Calculated properties

GGA-PBEsol gives cobalt nickel oxide (CoNiO<sub>2</sub>) (R-3m) an atomic volume of 8.8 A^3/atom.